Relaxed structures from a DFT study of interstitial H near the interface of Si3N4 on the polar faces of GaN

They can include metastable forms and reference structures, such as a clean host or a free molecule. Learned potentials proposed many of the starting structures, and made any amorphous part.

A periodic cell (Ga75H22N146Si50, charge +1), relaxed in r2SCAN:
293
Lattice="11.4786 0 0 -0.4415 11.4701 0 -0.2932 -0.2245 23.9293" pbc="T T T"
H 7.232 10.307 0.024
N 10.157 1.236 0.444
N 0.031 6.633 0.545
N 9.182 4.408 0.687
N 1.682 0.438 0.842
N 6.99 1.972 0.799
N 3.837 2.718 0.839
N 0.76 3.57 0.837
N 6.129 4.986 0.764
N 2.163 8.862 0.829
N 10.535 9.64 0.782
N 4.3 11.096 0.782
N 3.053 5.781 0.867
N 8.301 7.36 0.928
N 5.261 8.084 0.893
N 7.413 10.409 1.012
Ga 8.736 2.504 1.246
Ga 10.132 7.844 1.343
Ga 9.228 10.978 1.31
Ga 6.525 0.28 1.444
Ga 0.399 1.684 1.357
Ga 5.688 3.177 1.404
Ga 10.949 4.879 1.416
Ga 4.749 6.267 1.407
Ga 1.781 7.035 1.362
Ga 0.838 10.188 1.379
Ga 3.369 0.906 1.451
Ga 2.58 4.089 1.461
Ga 7.843 5.564 1.456
Ga 3.913 9.343 1.487
Ga 6.995 8.619 1.556
N 0.351 1.749 3.337
N 8.791 2.511 3.269
N 10.963 4.839 3.339
N 10.101 7.853 3.311
N 9.216 10.946 3.294
N 6.527 0.205 3.4
N 3.469 0.955 3.404
N 5.648 3.267 3.367
N 2.564 4.008 3.407
N 7.87 5.556 3.381
N 4.809 6.323 3.382
N 1.687 7.097 3.351
N 3.903 9.371 3.409
N 0.81 10.13 3.358
N 6.997 8.62 3.464
Ga 1.676 0.458 3.979
Ga 10.086 1.245 3.985
Ga 7.008 2.004 3.951
Ga 3.895 2.741 4.021
Ga 0.797 3.516 3.993
Ga 9.207 4.273 3.974
Ga 6.095 5.035 4.01
Ga 3.018 5.813 3.974
Ga -0.056 6.608 4.009
Ga 8.347 7.342 4.009
Ga 5.22 8.089 4.046
Ga 2.115 8.869 4.014
Ga 10.526 9.656 3.965
Ga 7.452 10.438 3.994
Ga 4.338 11.164 4.048
N 7.001 1.996 5.929
N 9.209 4.282 5.933
N 3.013 5.813 5.946
N 10.523 9.659 5.931
N 1.681 0.466 5.958
N 10.087 1.234 5.955
N 3.894 2.75 5.976
N 0.8 3.521 5.955
N 6.104 5.038 5.958
N -0.073 6.59 5.963
N 8.335 7.353 5.962
N 5.214 8.102 5.986
N 2.122 8.884 5.968
N 7.449 10.428 5.952
N 4.337 11.167 5.997
Ga 7.873 5.552 6.542
Ga 6.987 8.643 6.543
Ga 6.553 0.22 6.588
Ga 3.439 0.973 6.612
Ga 0.374 1.741 6.616
Ga 8.756 2.5 6.578
Ga 5.664 3.248 6.582
Ga 2.568 4.031 6.591
Ga 10.971 4.797 6.588
Ga 4.774 6.305 6.587
Ga 1.706 7.094 6.584
Ga 10.104 7.891 6.58
Ga 3.885 9.38 6.601
Ga 0.804 10.162 6.61
Ga 9.211 10.923 6.597
N 8.751 2.51 8.54
N 5.658 3.242 8.54
N 7.864 5.575 8.493
N 4.777 6.295 8.543
N 1.707 7.099 8.535
N 10.096 7.921 8.547
N 6.97 8.655 8.504
N 3.884 9.365 8.548
N 6.543 0.204 8.559
N 3.442 0.972 8.572
N 0.384 1.739 8.596
N 2.567 4.026 8.556
N 10.978 4.805 8.552
N 0.811 10.159 8.59
N 9.21 10.922 8.566
Ga 8.296 7.387 8.995
Ga 9.19 4.309 9.124
Ga 6.112 5.02 9.142
Ga -0.06 6.616 9.129
Ga 5.216 8.088 9.121
Ga 10.082 1.242 9.188
Ga 6.985 1.987 9.181
Ga 3.886 2.756 9.206
Ga 0.824 3.524 9.236
Ga 3 5.805 9.188
Ga 2.127 8.87 9.215
Ga 7.442 10.417 9.171
Ga 4.314 11.149 9.166
Ga 1.704 0.455 9.275
Ga 10.542 9.7 9.27
H 9.155 6.606 10.795
N 8.418 7.297 10.99
N 10.061 1.259 11.13
N 9.17 4.372 11.064
N 6.093 4.963 11.102
N 2.989 5.805 11.138
N -0.083 6.661 11.065
N 5.27 8.034 11.065
N 4.286 11.09 11.107
N 6.994 1.955 11.155
N 3.879 2.756 11.165
N 0.815 3.542 11.239
N 2.153 8.837 11.177
N 7.455 10.369 11.151
N 1.725 0.447 11.261
N 10.578 9.802 11.323
Ga 6.482 0.149 11.713
Ga 8.772 2.569 11.698
Ga 10.956 4.874 11.669
Ga 4.768 6.247 11.705
Ga 6.971 8.614 11.724
Ga 3.941 9.283 11.746
Ga 5.642 3.185 11.778
Ga 7.756 5.517 11.814
Ga 1.678 7.057 11.817
Ga 10.217 8.014 11.821
Ga 3.496 0.967 11.86
Ga 0.351 1.722 11.853
Ga 2.594 4.053 11.927
Ga 9.132 11.032 11.889
Ga 0.973 10.139 12.02
H 3.782 1.111 13.44
H 0.206 1.516 13.387
N 6.117 -0.022 13.543
N 8.952 2.951 13.55
N 10.803 5.199 13.598
N 5.024 6.087 13.592
N 7.002 8.246 13.568
N 8.092 5.766 13.663
N 1.407 7.129 13.737
N 10.01 7.819 13.662
N 4.074 8.671 13.732
N 2.951 4.273 13.796
N 9.039 -0.012 13.93
N 5.579 3.12 13.857
H -0.005 4.527 14.016
N 1.583 9.817 13.956
H 6.551 3.365 14.081
Si 9.171 4.56 14.104
H 4.282 9.607 14.118
Si 8.413 7.412 14.17
Si 5.499 7.592 14.195
Si -0.197 6.823 14.292
Si 4.557 4.635 14.357
H 0.454 2.646 14.461
Si 2.396 8.335 14.483
H 9.34 10.965 14.485
Si 5.596 1.311 14.573
Si 6.971 11.171 14.623
Si 8.843 1.713 14.715
N 0.555 3.394 15.152
N 7.262 1.368 15.27
Si 2.18 3.897 15.271
Si 0.903 10.591 15.254
N 1.525 0.798 15.501
N 10.677 10.631 15.675
N 3.376 2.729 15.84
N 9.214 4.314 15.765
N 4.661 0.444 15.897
N 10.105 1.826 15.907
N 5.705 7.642 15.898
N 8.474 7.85 15.863
N 6.601 10.162 15.922
N -0.38 6.777 16.027
N 4.716 4.823 16.082
Si 10.626 3.445 16.189
N 2.816 8.034 16.162
Si -0.097 0.791 16.284
Si 3.024 1.168 16.278
H 9.049 5.098 16.383
N 1.959 5.249 16.395
Si 7.045 8.581 16.453
Si 9.812 7.575 16.912
Si 4.384 7.917 16.9
N 1.296 10.014 16.891
Si 5.279 10.855 16.921
Si 4.545 3.331 16.981
H 6.433 2.053 17.068
Si 3.455 5.385 17.202
Si 0.511 5.738 17.168
Si -0.356 10.186 17.3
N 4.257 9.566 17.526
N 11.087 4.197 17.623
Si 2.519 9.159 17.607
N 5.7 2.349 17.717
H 6.819 6.034 17.84
N 2.595 1.345 17.923
N 10.309 8.907 17.944
N -0.138 0.304 18.002
N 9.403 6.422 18.093
N 4.074 6.689 18.098
N 6.857 0.11 18.171
N 3.5 3.992 18.192
N 7.09 8.758 18.158
H 2.058 0.601 18.343
N 0.612 6.74 18.594
H 8.737 2.132 18.678
Si 7.931 5.98 18.803
Si 2.677 2.722 18.936
Si 7.376 10.353 18.887
N 9.652 2.195 19.117
Si 10.068 3.875 19.063
Si 5.914 1.266 19.155
N 8.362 4.415 19.342
N 2.114 8.843 19.337
Si 10.368 0.675 19.422
Si 10.573 6.502 19.382
N 8.984 10.663 19.504
Si 6.507 8.116 19.728
Si 10.115 9.288 19.651
Si 4.285 6.267 19.828
Si 1.613 7.261 19.949
N 4.98 -0.077 19.951
N 1.306 3.02 19.967
N 3.826 2.288 20.112
N 10.936 4.968 20.082
N 5.434 4.892 20.165
N 2.574 5.853 20.273
N 7.504 6.852 20.252
N 9.903 7.763 20.322
N 4.898 7.915 20.274
N 6.645 9.746 20.322
N 6.408 2.463 20.37
Si 7.121 4.027 20.442
N 2.146 0.314 20.506
Si 1.134 4.646 20.618
N -0.023 9.883 20.599
Si 1.722 10.059 20.586
Si 3.78 0.731 20.797
Si 4.901 3.359 20.756
Si 4.784 9.728 20.809
N 10.992 0.93 21.137
Si 1.134 1.591 21.057
H -0.383 10.695 21.117
Si 8.699 7.366 21.477
H 0.171 8.228 21.524
N 0.71 7.363 21.564
N 3.14 9.872 21.679
Si 7.264 10.089 21.923
N 8.366 0.281 22.146
N 7.365 4.298 22.178
N 0.78 4.826 22.326
N 8.21 8.741 22.325
N 4.517 3.633 22.412
N 9.551 6.022 22.366
N 5.532 10.142 22.409
H 7.563 0.824 22.487
N 4.08 0.937 22.473
Si 9.804 1.257 22.499
N 1.676 2.296 22.54
N 10.122 3.032 22.52
H 5.494 6.12 22.561
Si -0.159 6.234 22.652
Si 8.97 4.394 22.839
Si 5.786 4.722 22.942
Si 3.429 2.404 23.046
Si 0.381 3.349 23.044
Si 4.053 10.825 22.961
H 1.929 8.635 23.736
H 10.169 9.398 23.689
H 7.952 7.291 23.846
H 5.008 7.916 23.802

A periodic cell (Ga75H22N146Si50, charge +1), relaxed in r2SCAN:
293
Lattice="11.4786 0 0 -0.4415 11.4701 0 -0.2932 -0.2245 23.9293" pbc="T T T"
H 7.238 10.285 0.023
N 10.162 1.229 0.44
N 0.035 6.627 0.544
N 9.185 4.402 0.686
N 1.689 0.428 0.834
N 6.995 1.962 0.798
N 3.841 2.712 0.837
N 0.765 3.564 0.835
N 6.133 4.979 0.764
N 2.17 8.854 0.827
N 10.54 9.631 0.777
N 4.303 11.091 0.781
N 3.061 5.774 0.864
N 8.304 7.351 0.927
N 5.267 8.076 0.894
N 7.417 10.398 1.01
Ga 8.74 2.495 1.244
Ga 0.406 1.674 1.348
Ga 10.134 7.836 1.341
Ga 9.233 10.966 1.307
Ga 6.531 0.269 1.442
Ga 3.373 0.899 1.45
Ga 5.693 3.169 1.403
Ga 10.953 4.872 1.416
Ga 4.755 6.259 1.412
Ga 1.787 7.027 1.36
Ga 0.842 10.178 1.377
Ga 2.587 4.084 1.46
Ga 7.846 5.556 1.459
Ga 3.919 9.335 1.487
Ga 7 8.609 1.56
N 0.359 1.733 3.326
N 8.798 2.497 3.267
N 10.97 4.827 3.338
N 1.695 7.084 3.348
N 10.104 7.84 3.306
N 9.22 10.927 3.291
N 6.534 0.189 3.398
N 3.474 0.942 3.401
N 5.655 3.256 3.366
N 2.575 3.997 3.404
N 7.876 5.543 3.382
N 4.817 6.312 3.386
N 3.911 9.358 3.409
N 0.814 10.116 3.355
N 7.003 8.605 3.466
Ga 7.011 1.989 3.945
Ga 1.682 0.442 3.976
Ga 10.095 1.226 3.973
Ga 3.904 2.728 4.02
Ga 0.807 3.499 3.979
Ga 9.213 4.26 3.973
Ga 6.103 5.024 4.016
Ga 3.026 5.802 3.975
Ga -0.051 6.6 4.004
Ga 8.352 7.328 4.013
Ga 2.122 8.857 4.012
Ga 10.531 9.637 3.967
Ga 7.457 10.42 4
Ga 4.344 11.151 4.046
Ga 5.229 8.078 4.055
N 10.099 1.205 5.94
N 7.002 1.977 5.921
N 0.818 3.494 5.937
N 9.219 4.262 5.933
N 3.022 5.798 5.947
N 10.527 9.631 5.934
N 1.688 0.446 5.954
N 3.907 2.733 5.975
N 6.116 5.026 5.965
N -0.068 6.582 5.954
N 8.34 7.332 5.962
N 5.226 8.088 5.995
N 2.129 8.869 5.965
N 7.453 10.402 5.959
N 4.341 11.151 5.994
Ga 8.763 2.465 6.547
Ga 6.556 0.199 6.584
Ga 3.444 0.956 6.61
Ga 0.381 1.72 6.606
Ga 5.675 3.236 6.585
Ga 2.581 4.012 6.582
Ga 10.999 4.781 6.551
Ga 7.885 5.541 6.556
Ga 4.784 6.292 6.595
Ga 1.711 7.081 6.579
Ga 10.096 7.866 6.602
Ga 7.004 8.614 6.576
Ga 3.891 9.365 6.602
Ga 0.806 10.141 6.609
Ga 9.217 10.897 6.596
N 8.761 2.452 8.502
N 5.671 3.236 8.549
N 2.585 4.007 8.546
N 11.029 4.779 8.503
N 7.898 5.529 8.514
N 1.71 7.084 8.527
N 6.997 8.609 8.532
N 3.885 9.352 8.548
N 6.542 0.187 8.553
N 3.442 0.959 8.572
N 0.389 1.715 8.587
N 4.791 6.279 8.555
N 10.087 7.882 8.567
N 0.807 10.136 8.587
N 9.215 10.891 8.562
Ga 9.255 4.24 9
Ga -0.059 6.589 9.123
Ga 8.317 7.319 9.141
Ga 5.224 8.081 9.129
Ga 10.092 1.203 9.179
Ga 6.993 1.97 9.167
Ga 3.899 2.739 9.206
Ga 0.849 3.495 9.221
Ga 6.138 5.012 9.156
Ga 3 5.79 9.17
Ga 2.127 8.854 9.211
Ga 7.442 10.394 9.164
Ga 4.314 11.136 9.165
Ga 1.703 0.429 9.273
Ga 10.539 9.661 9.277
N 9.362 4.209 10.942
N -0.087 6.629 11.05
N 10.065 1.231 11.125
N 6.988 1.975 11.143
N 6.075 4.994 11.127
H 8.738 4.996 11.057
N 2.937 5.793 11.125
N 8.279 7.349 11.078
N 5.225 8.055 11.078
N 7.426 10.431 11.142
N 4.272 11.097 11.107
N 3.893 2.747 11.165
N 0.853 3.501 11.23
N 2.132 8.832 11.174
N 1.707 0.412 11.26
N 10.533 9.718 11.317
Ga 6.462 0.175 11.711
Ga 8.764 2.52 11.697
Ga 11.043 4.855 11.66
Ga 4.669 6.281 11.684
Ga 10.06 7.875 11.739
Ga 6.967 8.671 11.687
Ga 3.91 9.298 11.748
Ga 0.351 1.695 11.85
Ga 5.649 3.2 11.784
Ga 1.64 7.067 11.811
Ga 3.475 0.955 11.861
Ga 2.608 4.032 11.923
Ga 9.133 10.996 11.868
Ga 0.912 10.095 12.011
Ga 7.361 5.973 12.08
H 3.751 1.118 13.438
H 0.193 1.52 13.386
N 6.108 0.006 13.544
N 8.929 2.963 13.531
N 10.789 5.2 13.576
N 5.066 6.099 13.565
N 10.007 7.824 13.637
N 6.991 8.246 13.565
N 1.402 7.122 13.737
N 4.057 8.678 13.741
N 2.965 4.3 13.79
N 8.081 5.799 13.764
N 9.029 0 13.93
N 5.584 3.137 13.859
H -0.028 4.53 14.016
N 1.564 9.809 13.955
H 6.559 3.37 14.082
Si 9.165 4.566 14.09
H 4.257 9.614 14.13
Si 8.433 7.472 14.209
Si 5.49 7.622 14.201
Si -0.21 6.837 14.276
Si 4.569 4.649 14.351
H 0.465 2.654 14.453
Si 2.378 8.334 14.487
H 9.329 10.979 14.484
Si 5.594 1.329 14.582
Si 6.963 11.191 14.623
Si 8.839 1.726 14.709
N 0.562 3.411 15.135
N 7.26 1.386 15.276
Si 2.186 3.916 15.261
Si 0.898 10.596 15.251
N 1.521 0.806 15.494
N 9.226 4.313 15.75
N 10.674 10.637 15.679
N 3.375 2.741 15.832
N 4.655 0.458 15.899
N 10.111 1.837 15.89
N 5.702 7.653 15.903
N 8.485 7.912 15.882
N 6.585 10.178 15.917
N -0.387 6.789 16.018
N 4.716 4.838 16.076
Si 10.636 3.454 16.18
N 2.809 8.039 16.166
Si -0.1 0.797 16.279
Si 3.018 1.181 16.272
H 9.047 5.098 16.364
N 1.959 5.262 16.389
Si 7.036 8.605 16.462
Si 9.821 7.596 16.921
Si 4.379 7.927 16.904
N 1.298 10.03 16.892
Si 5.271 10.868 16.923
Si 4.544 3.342 16.974
H 6.436 2.068 17.068
Si 3.453 5.397 17.201
Si 0.509 5.75 17.16
Si -0.354 10.199 17.305
N 4.251 9.576 17.525
N 11.09 4.206 17.616
Si 2.514 9.168 17.609
N 5.699 2.362 17.714
H 6.821 6.047 17.835
N 2.591 1.358 17.917
N -0.14 0.319 18
N 10.321 8.918 17.955
N 9.404 6.434 18.091
N 4.074 6.697 18.099
N 6.854 0.121 18.171
N 3.5 4.001 18.186
N 7.083 8.772 18.163
H 2.057 0.613 18.338
N 0.612 6.747 18.589
H 8.728 2.143 18.691
Si 7.932 5.991 18.8
Si 2.679 2.731 18.933
Si 7.373 10.366 18.891
N 9.65 2.205 19.113
Si 10.068 3.885 19.055
Si 5.909 1.276 19.154
N 8.362 4.425 19.337
N 2.109 8.85 19.337
Si 10.367 0.686 19.421
Si 10.574 6.51 19.381
N 8.984 10.673 19.504
Si 6.506 8.126 19.731
Si 10.116 9.298 19.659
Si 4.285 6.274 19.83
N 4.98 -0.073 19.95
Si 1.612 7.267 19.947
N 1.31 3.027 19.965
N 3.833 2.292 20.103
N 10.937 4.974 20.077
N 5.434 4.899 20.164
N 2.573 5.858 20.27
N 7.504 6.86 20.25
N 9.903 7.769 20.323
N 4.897 7.922 20.275
N 6.645 9.755 20.325
N 6.41 2.471 20.367
Si 7.123 4.036 20.439
N 2.147 0.32 20.501
Si 1.134 4.651 20.616
N -0.023 9.889 20.611
Si 1.722 10.065 20.589
Si 3.781 0.736 20.794
Si 4.903 3.365 20.755
Si 4.783 9.735 20.809
N 10.993 0.937 21.133
Si 1.135 1.597 21.053
H -0.381 10.704 21.127
Si 8.699 7.371 21.478
H 0.172 8.231 21.526
N 0.71 7.364 21.563
N 3.139 9.875 21.679
Si 7.263 10.096 21.925
N 8.366 0.287 22.144
N 7.367 4.301 22.176
N 0.781 4.827 22.323
N 8.21 8.747 22.324
N 4.518 3.635 22.41
N 9.551 6.024 22.365
N 5.532 10.146 22.409
H 7.565 0.829 22.493
N 4.081 0.938 22.47
Si 9.806 1.258 22.499
N 1.679 2.298 22.537
N 10.124 3.033 22.519
H 5.496 6.12 22.565
Si -0.158 6.235 22.651
Si 8.972 4.394 22.839
Si 5.788 4.722 22.943
Si 3.431 2.404 23.046
Si 0.384 3.35 23.042
Si 4.052 10.827 22.961
H 1.936 8.627 23.734
H 10.175 9.39 23.685
H 7.952 7.278 23.845
H 5.014 7.905 23.803

A periodic cell (Ga75H22N146Si50, charge -1), relaxed in r2SCAN:
293
Lattice="11.4786 0 0 -0.4415 11.4701 0 -0.2932 -0.2245 23.9293" pbc="T T T"
H 7.245 10.32 0.015
N 10.166 1.229 0.438
N 0.036 6.629 0.537
N 9.187 4.403 0.679
N 1.691 0.431 0.834
N 6.995 1.965 0.777
N 3.842 2.712 0.835
N 0.765 3.564 0.831
N 6.134 4.98 0.757
N 3.057 5.776 0.85
N 2.169 8.858 0.824
N 10.546 9.636 0.776
N 4.305 11.092 0.779
N 8.308 7.357 0.915
N 5.265 8.08 0.879
N 7.422 10.409 1.004
Ga 8.738 2.495 1.249
Ga 10.139 7.842 1.344
Ga 9.239 10.971 1.316
Ga 6.532 0.279 1.449
Ga 0.409 1.677 1.361
Ga 5.697 3.169 1.405
Ga 10.956 4.875 1.415
Ga 4.752 6.263 1.405
Ga 1.787 7.031 1.363
Ga 0.846 10.184 1.391
Ga 3.375 0.902 1.461
Ga 2.588 4.086 1.461
Ga 7.849 5.562 1.452
Ga 7 8.617 1.546
Ga 3.919 9.339 1.489
N 0.361 1.74 3.333
N 8.799 2.498 3.256
N 10.977 4.834 3.328
N 1.691 7.094 3.34
N 10.111 7.849 3.298
N 9.229 10.937 3.288
N 6.533 0.203 3.394
N 3.478 0.949 3.406
N 5.658 3.259 3.357
N 2.575 3.998 3.397
N 7.881 5.549 3.365
N 4.814 6.318 3.367
N 7.005 8.618 3.444
N 3.911 9.367 3.402
N 0.82 10.124 3.361
Ga 1.687 0.45 3.998
Ga 10.097 1.236 3.991
Ga 7.014 2.001 3.968
Ga 3.909 2.736 4.035
Ga 0.809 3.509 3.998
Ga 9.22 4.262 3.966
Ga 6.104 5.031 4.009
Ga 3.02 5.806 3.973
Ga -0.052 6.604 4.018
Ga 8.355 7.339 4.005
Ga 5.232 8.085 4.047
Ga 2.128 8.862 4.028
Ga 10.535 9.644 3.982
Ga 7.46 10.434 3.997
Ga 4.348 11.155 4.063
N 10.102 1.222 5.949
N 7.009 1.999 5.932
N 0.816 3.506 5.948
N 9.235 4.259 5.899
N 6.117 5.04 5.936
N 3.003 5.802 5.919
N 8.344 7.349 5.931
N 10.533 9.642 5.938
N 7.461 10.432 5.936
N 1.696 0.455 5.964
N 3.914 2.747 5.981
N -0.073 6.585 5.959
N 5.23 8.098 5.968
N 2.139 8.874 5.972
N 4.349 11.156 6.002
Ga 7.902 5.543 6.527
Ga 6.565 0.217 6.604
Ga 3.458 0.967 6.631
Ga 0.386 1.73 6.627
Ga 8.771 2.493 6.585
Ga 5.684 3.269 6.62
Ga 2.582 4.024 6.602
Ga 10.985 4.786 6.59
Ga 4.769 6.3 6.572
Ga 1.707 7.084 6.598
Ga 10.087 7.872 6.624
Ga 7.008 8.637 6.556
Ga 3.91 9.36 6.638
Ga 0.815 10.146 6.63
Ga 9.221 10.91 6.61
N 7.959 5.509 8.42
N 8.773 2.481 8.535
N 11.017 4.783 8.541
N 4.698 6.273 8.475
N 1.691 7.093 8.536
N 7.013 8.698 8.466
N 6.55 0.222 8.561
N 3.46 0.971 8.582
N 0.398 1.723 8.598
N 5.686 3.294 8.564
N 2.575 4.005 8.557
N 10.071 7.894 8.566
N 3.921 9.335 8.57
N 0.824 10.144 8.598
N 9.231 10.915 8.567
Ga 9.229 4.285 9.113
Ga -0.079 6.609 9.142
Ga 10.097 1.223 9.196
Ga 6.99 2.012 9.189
Ga 3.926 2.768 9.216
Ga 0.843 3.508 9.243
Ga 6.167 5.157 9.194
Ga 2.989 5.798 9.185
Ga 8.229 7.317 9.155
Ga 5.312 8.001 9.176
Ga 2.156 8.853 9.224
Ga 7.449 10.419 9.173
Ga 4.33 11.127 9.175
Ga 1.719 0.441 9.283
Ga 10.541 9.66 9.278
H 6.571 6.775 9.815
N 9.2 4.345 11.047
N 10.068 1.248 11.138
N 3.015 5.804 11.141
N -0.045 6.637 11.066
N 8.401 7.399 11.086
N 5.214 8.085 11.133
N 7.434 10.391 11.15
N 4.275 11.109 11.116
N 7 1.951 11.162
N 3.894 2.756 11.176
N 0.831 3.53 11.244
N 6.138 4.939 11.174
N 2.142 8.839 11.188
N 1.722 0.435 11.272
N 10.565 9.754 11.321
Ga 10.96 4.873 11.648
Ga 6.482 0.148 11.709
Ga 8.773 2.571 11.694
Ga 7.865 5.636 11.713
Ga 4.815 6.256 11.708
Ga 7.001 8.578 11.703
Ga 5.668 3.198 11.79
Ga 1.689 7.051 11.816
Ga 10.12 7.91 11.751
Ga 3.919 9.307 11.768
Ga 3.494 0.973 11.859
Ga 0.353 1.716 11.854
Ga 2.612 4.059 11.917
Ga 9.129 10.999 11.852
Ga 0.928 10.111 12.003
H 0.21 1.525 13.393
N 6.105 -0.019 13.546
H 3.792 1.124 13.451
N 8.947 2.949 13.554
N 10.797 5.199 13.589
N 8.09 5.78 13.642
N 5.004 6.106 13.618
N 6.989 8.288 13.609
N 1.413 7.118 13.749
N 10.015 7.829 13.654
N 2.954 4.266 13.802
N 4.056 8.685 13.775
N 9.025 -0.011 13.934
N 5.575 3.116 13.889
H -0.009 4.533 13.997
N 1.569 9.808 13.969
H 6.549 3.365 14.101
Si 9.152 4.572 14.081
Si 8.411 7.421 14.149
Si 5.497 7.612 14.2
H 4.259 9.622 14.157
Si -0.208 6.833 14.271
H 0.446 2.656 14.448
Si 4.56 4.644 14.357
Si 2.388 8.33 14.49
H 9.324 10.959 14.475
Si 5.59 1.314 14.566
Si 6.96 11.161 14.616
Si 8.831 1.705 14.707
N 0.553 3.389 15.156
N 7.253 1.359 15.279
Si 2.177 3.895 15.265
Si 0.894 10.588 15.257
N 1.518 0.796 15.51
N 10.67 10.634 15.686
N 9.206 4.323 15.751
N 4.653 0.442 15.907
N 10.093 1.827 15.912
N 3.363 2.726 15.856
N 5.697 7.637 15.917
N 8.475 7.853 15.865
N 6.591 10.164 15.932
N -0.379 6.778 16.024
N 4.712 4.819 16.093
Si 10.614 3.451 16.171
N 2.801 8.029 16.187
Si -0.105 0.797 16.281
Si 3.02 1.163 16.281
H 9.053 5.117 16.358
N 1.957 5.241 16.403
Si 7.042 8.577 16.443
Si 9.812 7.576 16.9
Si 4.377 7.916 16.907
N 1.292 10.024 16.906
Si 5.272 10.852 16.917
Si 4.539 3.327 16.979
H 6.418 2.041 17.056
Si 3.453 5.38 17.204
Si 0.506 5.74 17.156
Si -0.36 10.191 17.305
N 4.251 9.566 17.539
N 11.075 4.196 17.616
Si 2.513 9.156 17.606
N 5.697 2.345 17.718
H 6.815 6.037 17.838
N 2.595 1.336 17.932
N 10.311 8.906 17.948
N -0.144 0.309 18.009
N 9.402 6.426 18.093
N 4.069 6.683 18.108
N 6.86 0.109 18.176
N 3.501 3.989 18.203
N 7.092 8.756 18.158
H 2.048 0.595 18.344
H 8.751 2.124 18.637
N 0.611 6.733 18.596
Si 7.931 5.981 18.795
Si 2.673 2.718 18.935
Si 7.376 10.348 18.882
Si 5.92 1.262 19.148
N 9.641 2.193 19.126
Si 10.063 3.874 19.05
N 8.356 4.414 19.334
N 2.111 8.838 19.343
Si 10.364 0.674 19.422
Si 10.571 6.5 19.376
N 8.983 10.66 19.51
Si 10.116 9.285 19.649
Si 6.506 8.115 19.721
Si 4.281 6.264 19.827
Si 1.61 7.256 19.946
N 4.98 -0.075 19.952
N 1.297 3.015 19.962
N 3.81 2.291 20.125
N 10.929 4.963 20.078
N 5.433 4.89 20.167
N 7.503 6.849 20.249
N 2.57 5.847 20.278
N 9.905 7.759 20.322
N 4.899 7.912 20.278
N 6.643 9.744 20.32
N 6.401 2.462 20.367
Si 7.118 4.026 20.435
N 2.145 0.307 20.511
Si 1.126 4.641 20.612
N -0.024 9.878 20.606
Si 1.722 10.052 20.588
Si 3.779 0.731 20.796
Si 4.897 3.357 20.754
Si 4.785 9.728 20.806
N 10.992 0.926 21.137
Si 1.133 1.588 21.054
H -0.384 10.693 21.12
Si 8.699 7.361 21.471
H 0.171 8.223 21.525
N 0.71 7.358 21.565
N 3.142 9.867 21.68
Si 7.264 10.086 21.918
N 8.367 0.277 22.147
N 7.368 4.292 22.171
N 0.776 4.82 22.32
N 8.209 8.738 22.318
N 4.52 3.63 22.411
N 9.55 6.017 22.36
N 5.534 10.14 22.406
H 7.569 0.813 22.512
N 4.082 0.932 22.471
Si 9.807 1.251 22.503
N 1.679 2.293 22.535
N 10.124 3.026 22.515
H 5.5 6.112 22.555
Si -0.158 6.23 22.651
Si 8.973 4.388 22.836
Si 5.79 4.716 22.94
Si 3.432 2.398 23.046
Si 0.384 3.344 23.042
Si 4.055 10.822 22.962
H 1.932 8.635 23.732
H 10.187 9.4 23.684
H 7.962 7.288 23.834
H 5.007 7.913 23.789
